Computed values

Formula, Space group, System, observed, Theory, Calculated energy band gap [eV]
Mg5Zn(10-10), R32, 9.2 Å slab, -, HISS, 0.00
NbNi2Sn, Fm-3m, "(110) surface, 13.0 Å film", "bulk NbNi2Sn (Heusler, Fm-3m): band gap = 0 eV (a metal, no gap)", DFT-HSE06, 0.00
Bi2PoSe2, R3m, "freestanding sheet, 2L", -, HISS, 0.57
CaIn2Ge2(11-20), P-3m1, 4.4 Å slab, -, DFT-PBEsol, 0.42